Simulation summary

crystal & space group & case & theory & remark & result \\
\hline
FeGa & R-3m & Cu substituting for Fe (site 1 of 3), 1 in 13 & GGA-PBEsol & - & density of states within about 0.4 eV of the Fermi level 0.748 states/eV per atom; spin polarisation near the Fermi level -37.81 %; net spin moment of the cell 21.87 μB; largest spin moment on one atom 2.108 μB \\
Ga$_3$Al$_4$BN$_8$ & No. 8 & lead incorporated on the gallium sublattice (site 2 of 2), 1 in 12 & SCAN+rVV10 & - & net spin moment of the cell 0.998 μB; largest spin moment on one atom 0.236 μB \\
BeZn$_2$Te$_3$ & - & (100)-oriented film, about 8 Å thick ({110} on the underlying cubic axes), with S for the outermost Te & PBEsol+D3 & - & electron affinity 4.05 eV \\
Ba3Sc2Bi4 & C2/m & - & PET-OMat-S (machine-learned potential) & - & shear modulus (Hill average) 11.47 GPa; Young's modulus (Hill average) 29.23 GPa; Poisson's ratio (Hill average) 0.274; longitudinal speed of sound in a polycrystal 2.452 km/s; transverse speed of sound in a polycrystal 1.368 km/s; elastic Debye temperature 132.3 K \\
RuAgO$_4$ & No. 15 & manganese incorporated on the ruthenium sublattice, 1 in 4 & HISS & - & density of states within about 0.4 eV of the Fermi level 0.188 states/eV per atom \\
RbK2TeH & P4/mmm & Se substituting for Te, 1 in 8 & HSE & - & substitution energy 0.05 eV \\
(010) LiCdInSe$_3$ surface & No. 8 & 6.3 Å film & vdW-DF-C09 & - & theoretical smallest direct gap 1.712 eV \\
(110) Ti$_2$Mo$_2$Ru surface & No. 139 & 4.4 Å film & PET-MAD-S 1.6 (machine-learned potential) & - & surface energy 2.69 J/m² \\
Nb$_2$RhAl$_3$ & No. 194 & neutral vacant niobium site, 36-atom cell, from the pure elements & HSE & doubtful: it includes the strain energy of another functional's geometry & formation energy 3.62 eV \\
MgNiO$_3$ & No. 62 & - & DFT-LDA & - & theoretical band gap 0.00 eV \\
MnFeCo$_2$ & No. 119 & - & HSE12 & - & density of states within about 0.4 eV of the Fermi level 0.308 states/eV per atom; spin polarisation near the Fermi level -39.62 %; largest spin moment on one atom 3.792 μB \\
Pb3TeO4I2 & Amm2 & (010) surface, 11.4 Å film & SCAN+rVV10 & - & electron affinity 4.31 eV \\
KP2BiSe6 & P21 & neutral Se vacancy (site 6 of 6), 40-atom cell & r²SCAN & - & theoretical widest gap near the Fermi level 1.441 eV; theoretical gap between filled and empty levels 1.441 eV \\
(101) Rh$_5$Cu surface & No. 123 & 10.4 Å film & GGA-PBEsol & - & density of states within about 0.2 eV of the Fermi level 1.443 states/eV per atom \\
Sc4BBi2 & I4/mmm & (001) surface, 22.4 Å film & r²SCAN & - & density of states within about 0.2 eV of the Fermi level 0.722 states/eV per atom \\
InCdGaF$_6$ & No. 149 & neutral vacant fluorine site, 27-atom cell & HSE & - & theoretical widest gap near the Fermi level 1.914 eV; theoretical gap between filled and empty levels 0.891 eV; net spin moment of the cell 1 μB; largest spin moment on one atom 0.126 μB \\
ScTi2Fe3 & P4/mmm & (101) surface, 11.2 Å film & r²SCAN & doubtful & work function 3.73 eV \\
Au$_2$CuSn$_3$ & No. 11 & manganese incorporated on the copper sublattice, 1 in 4 & GGA-PBEsol & - & lattice constant a 4.212 Å; lattice constant b 5.433 Å; lattice constant c 11.31 Å; mean distance from the doped site to its 8 nearest neighbours 2.700 Å; change in volume per atom -0.201 % \\
FePt$_5$ & No. 189 & - & v2-sregTM & - & theoretical band gap 0.00 eV \\
Hg$_4$ZnSe$_2$Te$_3$ & No. 44 & neutral vacant tellurium site (site 1 of 3), 30-atom cell, from the pure elements & MS0 & doubtful: it includes the strain energy of another functional's geometry & formation energy 1.98 eV \\
(110) Ba$_2$SrCa surface & No. 216 & 13.3 Å film & r²SCAN & - & surface energy 0.38 J/m² \\
Nb$_2$Mn$_3$Ge & No. 166 & neutral vacant germanium site, 24-atom cell & HSEsol & doubtful & net spin moment of the cell 35.16 μB \\
Ag$_2$GaBS$_4$ & No. 82 & - & r²SCAN & - & volume 18.8 Å³ per atom \\
CdZn$_2$O$_3$ & No. 36 & - & GW (G0W0 from r2SCAN) & - & theoretical band gap 1.45 eV \\
Y$_3$Se & No. 12 & - & r²SCAN & - & volume 30.0 Å³ per atom \\
PrSn$_2$ & No. 65 & - & HSE03 & - & density of states within about 0.2 eV of the Fermi level 0.395 states/eV per atom; spin polarisation near the Fermi level -0.79 %; largest spin moment on one atom 2.036 μB \\
RuAl$_2$ & No. 139 & silver incorporated on the ruthenium sublattice, 1 in 16 & PET-MAD-S 1.6 (machine-learned potential) & - & substitution energy 2.91 eV \\
Ga$_2$AlAsSb$_2$ & No. 8 & magnesium incorporated on the aluminum sublattice, 1 in 6 & r2SCAN+D3(BJ)-ATM & doubtful & substitution energy 0.38 eV \\
VAu & P21/m & (010) surface, 5.5 Å film & WC & - & density of states within about 0.2 eV of the Fermi level 0.862 states/eV per atom \\
Ti$_4$N & No. 65 & carbon incorporated on the nitrogen sublattice, 1 in 6 & r²SCAN & - & lattice constant a 6.956 Å; lattice constant b 6.960 Å; lattice constant c 3.029 Å; mean distance from the doped site to its 6 nearest neighbours 2.091 Å; change in volume per atom 0.592 % \\
MnHg$_7$S$_8$ & No. 115 & far pair & r2SCAN+rVV10 & - & net spin moment of the cell 9.926 μB; largest spin moment on one atom 4.303 μB; interaction energy of the pair (negative for attraction) 0.006 eV \\
Ti2TaNi2Al5 & P4/mbm & (100) surface, 12.9 Å film & r²SCAN & - & work function 4.08 eV \\